Relaxed structures from a DFT study of the O vacancy at the threading edge (a-type) dislocation in ZnO (P63mc)

They can include metastable forms and reference structures, such as a clean host or a free molecule. Learned potentials proposed many of the starting structures, and made any amorphous part.

The defect in the dipole's cell (O339Zn340), relaxed in r2SCAN:
679
Lattice="27.3351 0 0 1.646 28.0585 -0.0001 0 0 10.4225" pbc="T T T"
Zn 16.952 17.422 0.008
Zn 1.494 17.496 0.009
O 22.899 20.202 1.607
O 12.021 8.927 1.943
O 6.259 9.193 1.94
O 9.189 9.293 1.922
O 4.622 11.935 1.947
O 10.799 12.034 1.939
O 7.688 12.12 1.946
O 22.889 16.925 1.93
O 19.971 17.132 1.941
O 25.805 17.175 1.941
O 19.588 0.173 1.98
O 22.96 0.161 1.98
O 16.19 0.299 1.977
O 26.375 0.265 1.977
O 2.499 0.455 1.977
O 12.757 0.505 1.978
O 5.942 0.639 1.981
O 9.339 0.659 1.982
O 17.913 2.943 1.972
O 21.28 2.88 1.972
O 24.655 2.904 1.972
O 0.735 3.02 1.973
O 14.516 3.089 1.972
O 4.19 3.227 1.978
O 11.079 3.311 1.979
O 7.645 3.456 1.993
O 19.63 5.646 1.966
O 22.958 5.617 1.967
O 26.304 5.673 1.967
O 2.356 5.822 1.968
O 16.295 5.752 1.966
O 12.917 5.931 1.966
O 5.807 6.111 1.98
O 9.453 6.244 1.984
O 21.324 8.43 1.961
O 24.514 8.442 1.96
O 18.154 8.529 1.96
O 27.671 8.572 1.958
O 15.039 8.706 1.956
O 3.399 8.803 1.952
O 19.802 11.328 1.958
O 22.9 11.252 1.957
O 25.988 11.36 1.957
O 16.756 11.535 1.957
O 1.674 11.612 1.954
O 13.752 11.761 1.952
O 21.369 14.109 1.953
O 24.415 14.128 1.953
O 18.36 14.352 1.958
O 27.411 14.41 1.955
O 15.364 14.605 1.96
O 3.054 14.72 1.958
O 12.358 14.819 1.953
O 6.121 14.903 1.956
O 9.26 14.934 1.954
O 16.993 17.448 1.981
O 1.447 17.521 1.98
O 13.944 17.621 1.961
O 4.535 17.69 1.963
O 10.836 17.734 1.96
O 7.681 17.759 1.961
O 18.801 20.24 1.977
O 27.002 20.279 1.976
O 15.636 20.406 1.962
O 2.855 20.452 1.962
O 6.049 20.53 1.964
O 9.268 20.549 1.964
O 12.474 20.502 1.964
O 21.144 22.72 2.003
O 24.676 22.73 2
O 17.673 22.995 1.985
O 28.168 23.014 1.984
O 4.249 23.195 1.973
O 14.285 23.179 1.973
O 7.607 23.271 1.971
O 10.945 23.265 1.971
O 22.913 25.458 1.996
O 19.514 25.562 1.986
O 26.324 25.557 1.986
O 2.455 25.764 1.978
O 16.075 25.778 1.979
O 5.892 25.934 1.976
O 12.665 25.943 1.977
O 9.284 25.994 1.976
Zn 22.971 2.047 2.591
Zn 19.582 2.059 2.591
Zn 16.181 2.187 2.589
Zn 26.387 2.151 2.591
Zn 2.506 2.341 2.591
Zn 12.749 2.395 2.591
Zn 5.965 2.534 2.593
Zn 9.333 2.554 2.594
Zn 17.938 4.817 2.59
Zn 21.286 4.753 2.592
Zn 24.642 4.778 2.592
Zn 0.692 4.894 2.591
Zn 14.568 4.965 2.588
Zn 4.133 5.098 2.593
Zn 11.133 5.188 2.594
Zn 7.645 5.359 2.598
Zn 19.71 7.507 2.597
Zn 22.922 7.479 2.598
Zn 26.131 7.529 2.597
Zn 16.539 7.604 2.595
Zn 1.947 7.651 2.595
Zn 13.444 7.743 2.59
Zn 4.985 7.842 2.594
Zn 10.456 7.937 2.587
Zn 21.328 10.278 2.602
Zn 24.478 10.29 2.602
Zn 18.21 10.379 2.6
Zn 27.586 10.42 2.598
Zn 15.168 10.558 2.593
Zn 3.272 10.652 2.589
Zn 12.168 10.774 2.581
Zn 6.213 11.027 2.602
Zn 9.224 11.114 2.595
Zn 22.899 13.082 2.607
Zn 19.783 13.163 2.605
Zn 26.01 13.195 2.603
Zn 16.764 13.383 2.596
Zn 1.684 13.46 2.593
Zn 13.774 13.615 2.588
Zn 4.656 13.778 2.597
Zn 10.772 13.872 2.595
Zn 7.702 13.955 2.602
Zn 21.353 15.914 2.611
Zn 24.441 15.933 2.609
Zn 18.347 16.177 2.609
Zn 27.443 16.234 2.606
Zn 15.384 16.461 2.598
Zn 3.069 16.571 2.602
Zn 12.349 16.668 2.596
Zn 6.134 16.752 2.601
Zn 9.252 16.783 2.6
Zn 17.096 19.317 2.597
Zn 1.378 19.389 2.599
Zn 4.482 19.549 2.598
Zn 14.017 19.48 2.595
Zn 7.665 19.619 2.596
Zn 10.857 19.593 2.595
Zn 22.912 21.93 2.611
Zn 19.328 22.07 2.611
Zn 26.501 22.11 2.61
Zn 2.59 22.309 2.592
Zn 15.928 22.261 2.591
Zn 5.947 22.397 2.591
Zn 9.275 22.417 2.591
Zn 12.593 22.367 2.59
Zn 21.183 24.654 2.586
Zn 24.645 24.664 2.586
Zn 17.739 24.883 2.593
Zn 28.109 24.902 2.593
Zn 4.215 25.073 2.592
Zn 7.602 25.146 2.593
Zn 10.962 25.14 2.593
Zn 14.328 25.057 2.592
Zn 22.916 27.366 2.593
Zn 19.506 27.462 2.591
Zn 26.336 27.456 2.591
Zn 2.459 27.653 2.591
Zn 16.072 27.668 2.591
Zn 5.907 27.82 2.591
Zn 12.66 27.829 2.592
Zn 9.291 27.876 2.595
Zn 22.9 18.657 2.659
Zn 19.86 18.853 2.683
Zn 25.938 18.896 2.68
Zn 7.758 8.355 2.761
O 10.483 7.931 4.54
O 12.166 10.774 4.548
O 9.211 11.071 4.542
O 22.902 18.752 4.534
O 19.582 2.082 4.579
O 22.973 2.072 4.579
O 16.181 2.207 4.579
O 26.387 2.179 4.579
O 2.505 2.366 4.581
O 12.748 2.412 4.582
O 5.958 2.538 4.588
O 9.334 2.554 4.588
O 17.942 4.835 4.572
O 21.288 4.774 4.572
O 24.641 4.801 4.573
O 0.69 4.918 4.574
O 14.571 4.981 4.572
O 4.131 5.118 4.58
O 11.126 5.204 4.583
O 7.632 5.322 4.598
O 19.715 7.521 4.565
O 22.922 7.496 4.565
O 26.128 7.545 4.563
O 16.549 7.61 4.56
O 1.946 7.662 4.558
O 13.458 7.742 4.553
O 4.987 7.846 4.552
O 7.786 8.052 4.603
O 21.33 10.295 4.566
O 24.479 10.306 4.565
O 18.212 10.385 4.563
O 27.59 10.427 4.562
O 15.169 10.554 4.56
O 3.28 10.654 4.556
O 6.24 10.971 4.553
O 22.901 13.114 4.566
O 19.782 13.182 4.565
O 26.017 13.214 4.564
O 16.766 13.387 4.564
O 1.689 13.464 4.561
O 13.765 13.605 4.559
O 4.676 13.752 4.559
O 7.706 13.93 4.557
O 10.76 13.853 4.554
O 21.338 15.966 4.558
O 24.463 15.985 4.557
O 18.375 16.219 4.572
O 27.421 16.278 4.57
O 15.38 16.446 4.568
O 3.08 16.551 4.568
O 6.141 16.735 4.565
O 12.34 16.653 4.563
O 9.249 16.769 4.563
O 20.079 19.012 4.563
O 25.724 19.057 4.563
O 17.127 19.286 4.568
O 1.352 19.358 4.568
O 4.478 19.534 4.571
O 14.023 19.465 4.571
O 7.663 19.612 4.57
O 10.857 19.585 4.569
O 22.915 21.694 4.637
O 19.338 22.029 4.617
O 26.499 22.077 4.613
O 15.936 22.244 4.587
O 2.583 22.295 4.586
O 5.943 22.398 4.578
O 9.274 22.419 4.576
O 12.596 22.366 4.578
O 21.194 24.657 4.592
O 24.639 24.673 4.59
O 17.745 24.892 4.588
O 28.105 24.917 4.587
O 4.21 25.084 4.582
O 10.963 25.149 4.581
O 14.333 25.063 4.583
O 7.6 25.158 4.581
O 22.917 27.387 4.589
O 19.506 27.48 4.586
O 26.337 27.48 4.585
O 2.459 27.677 4.582
O 16.072 27.685 4.583
O 5.904 27.836 4.583
O 12.661 27.839 4.583
O 9.291 27.888 4.584
Zn 9.391 6.3 5.137
Zn 19.585 0.202 5.2
Zn 22.961 0.193 5.2
Zn 16.187 0.326 5.196
Zn 26.377 0.298 5.196
Zn 2.501 0.484 5.196
Zn 12.755 0.528 5.195
Zn 5.942 0.651 5.197
Zn 9.341 0.669 5.197
Zn 21.279 2.901 5.195
Zn 24.656 2.928 5.194
Zn 0.736 3.045 5.191
Zn 17.91 2.962 5.193
Zn 14.512 3.109 5.189
Zn 4.193 3.247 5.19
Zn 11.073 3.335 5.187
Zn 7.646 3.439 5.192
Zn 22.958 5.628 5.191
Zn 19.627 5.655 5.19
Zn 26.308 5.683 5.186
Zn 2.369 5.83 5.174
Zn 16.287 5.756 5.181
Zn 12.894 5.935 5.162
Zn 5.838 6.127 5.154
Zn 21.325 8.432 5.199
Zn 24.514 8.443 5.199
Zn 18.155 8.524 5.196
Zn 27.671 8.566 5.196
Zn 15.046 8.692 5.192
Zn 3.398 8.796 5.193
Zn 12.041 8.92 5.185
Zn 6.293 9.142 5.208
Zn 9.199 9.257 5.192
Zn 19.798 11.327 5.207
Zn 22.901 11.258 5.21
Zn 25.996 11.358 5.206
Zn 16.751 11.525 5.199
Zn 1.683 11.604 5.198
Zn 13.75 11.746 5.193
Zn 4.645 11.906 5.196
Zn 10.793 12.014 5.192
Zn 7.694 12.1 5.203
Zn 21.361 14.12 5.217
Zn 24.428 14.138 5.216
Zn 18.346 14.354 5.208
Zn 27.431 14.413 5.207
Zn 15.344 14.585 5.201
Zn 3.082 14.696 5.203
Zn 12.345 14.803 5.2
Zn 6.134 14.89 5.205
Zn 9.259 14.924 5.203
Zn 22.894 16.923 5.209
Zn 16.955 17.427 5.21
Zn 1.492 17.501 5.213
Zn 13.926 17.608 5.208
Zn 4.554 17.68 5.211
Zn 10.83 17.73 5.206
Zn 7.686 17.757 5.207
Zn 24.204 20.069 5.24
Zn 2.869 20.448 5.216
Zn 15.624 20.399 5.215
Zn 6.053 20.537 5.206
Zn 12.471 20.505 5.206
Zn 9.268 20.555 5.205
Zn 17.662 23.03 5.221
Zn 28.183 23.056 5.22
Zn 4.248 23.214 5.207
Zn 14.287 23.193 5.207
Zn 7.606 23.287 5.202
Zn 10.946 23.279 5.202
Zn 22.913 25.502 5.208
Zn 19.512 25.598 5.207
Zn 26.327 25.6 5.207
Zn 2.457 25.799 5.202
Zn 16.073 25.805 5.202
Zn 5.892 25.956 5.2
Zn 9.285 26.01 5.2
Zn 12.666 25.96 5.2
Zn 19.949 17.157 5.263
Zn 25.834 17.198 5.26
Zn 21.584 20.039 5.25
Zn 18.687 20.254 5.26
Zn 27.115 20.299 5.259
Zn 21.11 22.812 5.26
Zn 24.72 22.83 5.262
O 9.189 9.291 7.133
O 10.799 12.032 7.15
O 22.892 16.93 7.138
O 19.585 0.187 7.19
O 22.963 0.176 7.19
O 16.189 0.305 7.188
O 26.377 0.273 7.188
O 2.499 0.458 7.188
O 12.757 0.506 7.189
O 5.942 0.639 7.192
O 9.339 0.658 7.193
O 17.911 2.949 7.182
O 21.28 2.888 7.183
O 24.657 2.911 7.183
O 0.736 3.024 7.184
O 14.515 3.092 7.183
O 4.19 3.228 7.189
O 11.078 3.312 7.19
O 7.644 3.455 7.204
O 22.959 5.624 7.178
O 19.63 5.653 7.177
O 26.305 5.678 7.178
O 2.356 5.824 7.179
O 16.295 5.756 7.177
O 12.917 5.932 7.177
O 5.807 6.111 7.191
O 9.453 6.244 7.196
O 21.325 8.44 7.172
O 18.155 8.535 7.171
O 24.514 8.452 7.172
O 27.67 8.578 7.17
O 15.04 8.708 7.167
O 3.399 8.805 7.164
O 12.021 8.926 7.154
O 6.26 9.19 7.152
O 19.803 11.342 7.171
O 22.899 11.273 7.171
O 25.987 11.373 7.169
O 16.757 11.541 7.169
O 1.673 11.618 7.166
O 13.751 11.758 7.162
O 4.625 11.931 7.157
O 7.689 12.117 7.157
O 21.365 14.142 7.169
O 24.42 14.16 7.168
O 18.358 14.374 7.174
O 27.414 14.432 7.172
O 15.356 14.598 7.171
O 3.064 14.712 7.169
O 12.355 14.815 7.163
O 6.125 14.9 7.166
O 9.26 14.932 7.164
O 19.945 17.204 7.213
O 25.834 17.241 7.21
O 16.957 17.435 7.177
O 1.485 17.508 7.178
O 13.931 17.616 7.173
O 4.549 17.685 7.174
O 10.832 17.734 7.17
O 7.685 17.759 7.171
O 21.563 20.071 7.164
O 24.217 20.085 7.159
O 18.682 20.249 7.212
O 27.113 20.288 7.21
O 2.871 20.442 7.18
O 15.618 20.396 7.18
O 6.056 20.531 7.174
O 12.467 20.503 7.173
O 9.267 20.551 7.174
O 21.149 22.791 7.227
O 24.681 22.804 7.226
O 17.677 23.007 7.201
O 28.169 23.028 7.2
O 4.245 23.193 7.187
O 14.291 23.176 7.188
O 7.606 23.272 7.183
O 10.946 23.266 7.183
O 22.914 25.497 7.202
O 19.518 25.578 7.199
O 26.323 25.575 7.199
O 2.454 25.769 7.189
O 16.077 25.782 7.19
O 5.891 25.934 7.188
O 12.667 25.942 7.188
O 9.284 25.994 7.188
Zn 22.898 18.752 7.726
Zn 22.91 21.691 7.71
Zn 19.581 2.07 7.802
Zn 22.973 2.059 7.803
Zn 16.18 2.192 7.801
Zn 26.388 2.157 7.802
Zn 2.506 2.343 7.802
Zn 12.749 2.396 7.801
Zn 5.964 2.533 7.804
Zn 9.333 2.553 7.804
Zn 17.938 4.822 7.802
Zn 21.287 4.76 7.803
Zn 24.642 4.784 7.803
Zn 0.692 4.897 7.802
Zn 14.568 4.967 7.799
Zn 4.132 5.099 7.804
Zn 11.133 5.188 7.805
Zn 7.645 5.358 7.809
Zn 19.712 7.514 7.808
Zn 22.922 7.487 7.808
Zn 26.129 7.535 7.808
Zn 16.541 7.608 7.805
Zn 1.945 7.654 7.806
Zn 13.445 7.744 7.801
Zn 4.983 7.842 7.805
Zn 10.457 7.935 7.798
Zn 21.33 10.291 7.812
Zn 24.476 10.303 7.812
Zn 18.213 10.386 7.81
Zn 27.583 10.428 7.809
Zn 15.171 10.561 7.804
Zn 3.27 10.654 7.8
Zn 12.168 10.771 7.793
Zn 6.215 11.023 7.814
Zn 9.224 11.111 7.806
Zn 22.899 13.113 7.812
Zn 19.784 13.182 7.813
Zn 26.009 13.214 7.81
Zn 16.769 13.392 7.807
Zn 1.68 13.468 7.804
Zn 13.77 13.61 7.801
Zn 4.661 13.772 7.81
Zn 10.77 13.868 7.807
Zn 7.705 13.951 7.814
Zn 21.343 15.965 7.821
Zn 24.454 15.984 7.82
Zn 18.349 16.218 7.819
Zn 27.442 16.275 7.818
Zn 15.369 16.452 7.811
Zn 3.086 16.56 7.815
Zn 6.143 16.747 7.814
Zn 12.34 16.663 7.808
Zn 9.252 16.78 7.812
Zn 17.087 19.286 7.827
Zn 1.386 19.359 7.829
Zn 4.493 19.543 7.809
Zn 14.006 19.474 7.806
Zn 7.668 19.618 7.807
Zn 10.854 19.592 7.806
Zn 19.358 22.046 7.787
Zn 26.477 22.091 7.788
Zn 15.941 22.248 7.795
Zn 2.579 22.297 7.797
Zn 5.945 22.396 7.801
Zn 9.275 22.418 7.802
Zn 12.596 22.366 7.8
Zn 21.201 24.675 7.814
Zn 24.63 24.687 7.814
Zn 17.747 24.888 7.804
Zn 28.103 24.908 7.804
Zn 4.212 25.071 7.802
Zn 7.601 25.147 7.804
Zn 10.963 25.14 7.804
Zn 14.333 25.054 7.802
Zn 22.917 27.39 7.805
Zn 19.506 27.472 7.803
Zn 26.336 27.468 7.804
Zn 2.459 27.656 7.802
Zn 16.072 27.67 7.802
Zn 5.907 27.82 7.802
Zn 12.661 27.829 7.803
Zn 9.291 27.876 7.806
Zn 20.07 19.046 7.867
Zn 25.727 19.085 7.861
Zn 7.759 8.35 7.972
O 22.905 18.711 9.659
O 19.582 2.083 9.792
O 22.973 2.073 9.792
O 16.181 2.208 9.791
O 26.388 2.179 9.791
O 2.506 2.367 9.792
O 12.747 2.413 9.793
O 5.959 2.538 9.799
O 9.334 2.555 9.799
O 17.941 4.835 9.783
O 21.288 4.773 9.784
O 24.641 4.801 9.784
O 0.69 4.918 9.785
O 14.57 4.981 9.784
O 4.131 5.118 9.792
O 11.125 5.205 9.794
O 7.632 5.322 9.809
O 19.714 7.519 9.775
O 22.922 7.494 9.776
O 26.129 7.543 9.774
O 16.548 7.609 9.771
O 1.947 7.66 9.768
O 13.457 7.742 9.764
O 4.987 7.846 9.763
O 10.483 7.931 9.751
O 7.787 8.051 9.815
O 21.329 10.29 9.775
O 24.48 10.301 9.774
O 18.21 10.381 9.774
O 27.591 10.423 9.772
O 15.168 10.553 9.771
O 3.281 10.653 9.767
O 12.166 10.774 9.76
O 6.241 10.97 9.765
O 9.211 11.071 9.753
O 22.901 13.103 9.772
O 19.78 13.174 9.774
O 26.019 13.205 9.772
O 16.763 13.384 9.775
O 1.691 13.462 9.773
O 13.763 13.604 9.772
O 4.677 13.751 9.772
O 7.707 13.929 9.768
O 10.759 13.852 9.765
O 21.343 15.949 9.774
O 24.458 15.968 9.773
O 18.362 16.213 9.787
O 27.432 16.273 9.787
O 15.377 16.446 9.785
O 3.082 16.55 9.785
O 6.144 16.734 9.778
O 12.338 16.652 9.776
O 9.249 16.768 9.776
O 17.119 19.282 9.808
O 1.361 19.354 9.808
O 4.485 19.534 9.784
O 14.016 19.464 9.784
O 7.665 19.611 9.781
O 10.855 19.584 9.781
O 22.917 21.729 9.757
O 19.338 22.049 9.811
O 26.498 22.097 9.81
O 15.936 22.248 9.796
O 2.583 22.3 9.795
O 5.944 22.399 9.789
O 9.274 22.42 9.787
O 12.595 22.367 9.789
O 21.196 24.66 9.826
O 24.637 24.676 9.826
O 17.742 24.9 9.802
O 28.108 24.925 9.801
O 4.212 25.087 9.793
O 14.331 25.066 9.793
O 7.601 25.159 9.791
O 10.962 25.15 9.791
O 22.917 27.39 9.804
O 19.506 27.481 9.799
O 26.337 27.482 9.799
O 2.46 27.68 9.794
O 16.07 27.688 9.794
O 5.905 27.837 9.794
O 12.66 27.841 9.794
O 9.291 27.888 9.795
O 20.107 19.055 9.86
O 25.698 19.099 9.855
Zn 9.391 6.3 10.348
Zn 19.584 0.203 10.411
Zn 22.962 0.194 10.412
Zn 16.187 0.326 10.407
Zn 26.378 0.298 10.408
Zn 2.502 0.485 10.407
Zn 12.754 0.53 10.407
Zn 5.943 0.652 10.408
Zn 9.34 0.67 10.408
Zn 21.279 2.901 10.407
Zn 24.656 2.928 10.406
Zn 0.737 3.045 10.403
Zn 17.91 2.962 10.405
Zn 14.511 3.109 10.4
Zn 4.194 3.248 10.401
Zn 11.072 3.335 10.398
Zn 7.647 3.44 10.403
Zn 22.958 5.627 10.403
Zn 19.627 5.654 10.401
Zn 26.308 5.682 10.398
Zn 2.369 5.829 10.385
Zn 16.286 5.756 10.392
Zn 12.894 5.935 10.373
Zn 5.838 6.127 10.365
Zn 21.324 8.429 10.41
Zn 24.514 8.44 10.409
Zn 18.155 8.521 10.407
Zn 27.672 8.564 10.407
Zn 15.046 8.691 10.403
Zn 3.398 8.794 10.404
Zn 12.041 8.919 10.397
Zn 6.293 9.141 10.419
Zn 9.199 9.257 10.403
Zn 19.797 11.321 10.416
Zn 22.901 11.251 10.417
Zn 25.996 11.353 10.415
Zn 16.75 11.523 10.409
Zn 1.683 11.601 10.407
Zn 13.749 11.745 10.405
Zn 4.645 11.905 10.408
Zn 10.793 12.014 10.404
Zn 7.694 12.099 10.415
Zn 21.362 14.11 10.419
Zn 24.426 14.127 10.419
Zn 18.347 14.35 10.41
Zn 27.428 14.408 10.408
Zn 15.344 14.582 10.412
Zn 3.082 14.693 10.414
Zn 12.344 14.802 10.412
Zn 6.135 14.889 10.417
Zn 9.258 14.923 10.415
Zn 22.894 16.942 10.39
Zn 19.951 17.168 10.39
Zn 25.829 17.211 10.389
Zn 13.923 17.608 10.418
Zn 4.557 17.681 10.421
Zn 10.829 17.73 10.418
Zn 7.687 17.757 10.419
Zn 21.653 20.031 10.416
Zn 24.139 20.064 10.395
Zn 18.682 20.281 10.419
Zn 27.121 20.325 10.42
Zn 15.613 20.406 10.413
Zn 2.88 20.456 10.415
Zn 6.057 20.539 10.418
Zn 12.467 20.507 10.418
Zn 9.268 20.557 10.417
Zn 21.144 22.782 10.411
Zn 24.682 22.8 10.409
Zn 17.667 23.035 10.415
Zn 28.178 23.061 10.417
Zn 4.249 23.217 10.413
Zn 14.287 23.196 10.412
Zn 7.607 23.289 10.413
Zn 10.946 23.281 10.412
Zn 22.913 25.506 10.421
Zn 19.511 25.596 10.413
Zn 26.328 25.598 10.413
Zn 2.46 25.801 10.412
Zn 16.07 25.808 10.411
Zn 5.893 25.957 10.41
Zn 9.285 26.011 10.411
Zn 12.665 25.962 10.41
